First-principles data

According to CCSD(T)//ωB97X-D3(BJ), the gas-phase dissociative electron attachment e⁻ + SiN → Si⁻ + N (parent molecule: silicon mononitride) (remark: not checked against measurements) has a reaction threshold energy from thermochemistry at 0 K of 2.91 eV.
At the PBE0-D3(BJ)//ωB97X-D3(BJ) level, the gas-phase ion-pair formation e⁻ + Ti(NHMe)(OMe)3 → Ti(NHMe)(OMe)2⁺ + OCH3⁻ + e⁻ (remark: not checked against measurements) shows a reaction threshold energy from thermochemistry at 0 K of 8.83 eV.
At the B2GP-PLYP-D3(BJ)//ωB97X-D3(BJ) level, the gas-phase dissociative electron attachment e⁻ + SnEtCl → SnEt + Cl⁻ (remark: not checked against measurements) shows a reaction threshold energy from thermochemistry at 0 K of 0.47 eV.
According to r2SCAN-D4//ωB97X-D3(BJ), the gas-phase dissociative electron attachment e⁻ + MoO2Cl(NH2) → MoO2Cl + NH2⁻ (remark: not checked against measurements) has a reaction threshold energy from thermochemistry at 0 K of 3.39 eV.
According to r2SCAN-D4//ωB97X-D3(BJ), the fragmentation of gaseous MoF(NH₂) into MoF and NH₂⁻ upon electron capture (remark: not checked against measurements) has a reaction threshold energy from thermochemistry at 0 K of 2.84 eV.
At the CCSD(T)//ωB97X-D3(BJ) level, the gas-phase ion-pair formation e⁻ + Me2O → CH2OMe⁺ + H⁻ + e⁻ (parent molecule: dimethyl ether) (remark: not checked against measurements) shows a reaction threshold energy from thermochemistry at 0 K of 10.30 eV.
At the ωB97M-V//ωB97X-D3(BJ) level, the electron-induced heterolysis Hf(OH)₃ → Hf(OH)₂⁺ + OH⁻ in the gas phase (remark: not checked against measurements) shows a reaction threshold energy from thermochemistry at 0 K of 10.29 eV.
At the r2SCAN-D4//ωB97X-D3(BJ) level, the gas-phase dissociative ionization e⁻ + InBr3(SMe2) → InBr3⁺ + Me2S + 2 e⁻ (remark: not checked against measurements) shows a reaction threshold energy from thermochemistry at 0 K of 11.11 eV.
At the PBE0-D3(BJ)//ωB97X-D3(BJ) level, the process C₂HF₅(g) + e⁻ → C₂F₅(g) + H⁺(g) + 2e⁻ (parent molecule: pentafluoroethane) shows a reaction threshold energy from thermochemistry at 0 K of 17.81 eV.
At the B2GP-PLYP-D3(BJ)//ωB97X-D3(BJ) level, dissociative electron capture by gaseous IrO₂H₂ to give IrO₂H⁻ and atomic hydrogen (remark: not checked against measurements) shows a reaction threshold energy from thermochemistry at 0 K of -0.08 eV.
At the CCSD(T)//ωB97X-D3(BJ) level, the gas-phase ion-pair formation e⁻ + AlMe2(NSi2H6) → AlMe2⁺ + NSi2H6⁻ + e⁻ (remark: not checked against measurements) shows a reaction threshold energy from thermochemistry at 0 K of 8.19 eV.
According to r2SCAN-D4//ωB97X-D3(BJ), the gas-phase ion-pair formation e⁻ + SiMeBr3 → SiBr3⁻ + CH3⁺ + e⁻ (remark: not checked against measurements) has a reaction threshold energy from thermochemistry at 0 K of 10.75 eV.
According to r2SCAN-D4//ωB97X-D3(BJ), the process TiBr₃(g) + e⁻ → TiBr₂(g) + Br⁺(g) + 2e⁻ (remark: not checked against measurements) has a reaction threshold energy from thermochemistry at 0 K of 15.82 eV.
According to r2SCAN-D4//ωB97X-D3(BJ), the electron-induced heterolysis HONO → NO⁺ + OH⁻ in the gas phase (parent molecule: nitrous acid) (remark: not checked against measurements) has a reaction threshold energy from thermochemistry at 0 K of 10.11 eV.
According to PBE0-D3(BJ)//ωB97X-D3(BJ), the Lu⁺ + I + 2e⁻ channel of gas-phase LuI electron ionization (remark: not checked against measurements; includes a large, rough spin-orbit shift) has a reaction threshold energy from thermochemistry at 0 K of 9.50 eV.
At the ωB97M-V//ωB97X-D3(BJ) level, the gas-phase dissociative ionization e⁻ + TeHPh → TePh + H⁺ + 2 e⁻ (remark: not checked against measurements) shows a reaction threshold energy from thermochemistry at 0 K of 16.05 eV.